compound & symmetry & case & theory & remark & specific surface energy [J/m2] \\
\hline
MgZrO3 & R-3 & (01-15) surface & r²SCAN & - & 1.3 \\
B2 TiBe & - & (210) face & r²SCAN & - & 2.8 \\
KLi2YI6 & R3, No. 146 & (0001) face & r²SCAN+rVV10 & - & 0.1 \\
MgAu2SnS4 & P2, No. 3 & (11-1) face & r²SCAN & - & 0.3 \\
HfCu4Si2 & P42/mnm, No. 136 & (201) face & r²SCAN & - & 1.8 \\
PbSb2O6-type CaSb2O6 & P-31m, No. 162 & (11-22) face & r²SCAN & - & 1.2 \\
Pd5Au7 & C2/m, No. 12 & (20-1) face & r²SCAN & - & 1.3 \\
Zr2Fe3Si & P63/mmc, No. 194 & (11-22) face & r²SCAN & - & 2.3 \\
L12 TaRh3 & - & (111) face & r²SCAN & - & 2.6 \\
SnGeSe2 & Pmc21 & (001) surface & r²SCAN+rVV10 & - & 0.3 \\
Ti3Zn3C & Fd-3m & (110) surface & r²SCAN & - & 2.2 \\
AlSiCN & P3m1, No. 156 & (01-13) face & r²SCAN+rVV10 & may be polar & 3.3 \\
Cd2Si2Sb3P & C2, No. 5 & (101) face & r²SCAN & - & 0.5 \\
wurtz-stannite Ag2CdSiS4 & - & (230) face & r²SCAN+rVV10 & perhaps lowered by a distortion & 0.4 \\
MnFe4 & Fmmm & (013) surface & r²SCAN & - & 2.1 \\
C36 HfZn2 & P63/mmc & (11-20) surface & r²SCAN & - & 1.8 \\